crystal & case & functional & remark & result \\
\hline
free-standing ZrO₂ slab (parent phase: monoclinic P21/c, orientation: (-111), cation layers: 5) & after in-plane lattice relaxation, areas referred to the as-cut slab, bare surfaces & r2SCAN+rVV10 & not checked against measurements; the k-mesh can miss a band edge & ionization energy averaged over both surfaces 6.91 eV; electron affinity χ (two-surface average) 3.01 eV; computed bandgap (counting any surface states) 3.90 eV \\
a free-standing (010) film of 8 cation layers cut from polar orthorhombic (Pca21) HfO2 & polar axis c, in-plane lattice relaxed, with areas as cut, bare & r2SCAN+rVV10 & not checked against measurements; the k-mesh can miss a band edge & ionization energy averaged over both surfaces 7.48 eV; electron affinity χ (two-surface average) 3.17 eV; computed bandgap (counting any surface states) 4.30 eV \\
a free-standing (100) film of 6 cation layers cut from antipolar orthorhombic (Pbca) Hf0.5Zr0.5O2 & indexed on a 10.0 × 5.2 × 5.1 Å cell, Hf and Zr in alternate planes, 2×1 cell, bare & HSE06 on r2SCAN+rVV10 geometries & this method missed its lab check; the k-mesh can miss a band edge & IE from the bulk valence band edge (two-face mean) 9.31 eV \\
free-standing brookite TiO₂(100) slab with 6 cation layers & indexed to lattice parameters 9.2, 5.4 and 5.1 Å, both faces N-substituted, each with 1 × (2 N for 3 O) per 28 Å² cell & HSE06 on r2SCAN+rVV10 geometries & this method missed its lab check; the k-mesh can miss a band edge & IE from the bulk valence band edge (two-face mean) 7.37 eV \\
a free-standing (100) film of 2 cation layers cut from β (C2/m) Ga2O3 & indexed on a 12.2 × 3.0 × 5.8 Å cell, bare & HSE06 on r2SCAN+rVV10 geometries & not checked against measurements; the k-mesh can miss a band edge & ionization energy averaged over both surfaces 8.10 eV; electron affinity χ (two-surface average) 4.10 eV; computed bandgap (counting any surface states) 4.00 eV \\
substrate-free ZrO₂ film with a thickness of 6 cation layers, cut parallel to the (001) plane of the polar Pca21 crystal & polar axis c, 1×2 cell, with 2 × (OH⁻ added on the positive face and H⁺ added on the negative face), doped with 1 Ge for Zr per 53 Å² cell, dopants in the middle layers & r2SCAN+rVV10 & not checked against measurements; sensitive to the arrangement of H; the k-mesh can miss a band edge & ionisation energy of the positively polarised face 6.95 eV; ionization energy of the negative polar surface 5.17 eV; depth of the conduction band minimum below the vacuum level of the positive polar face 3.56 eV; electron affinity of the negative polar surface 1.78 eV; computed bandgap (counting any surface states) 3.39 eV \\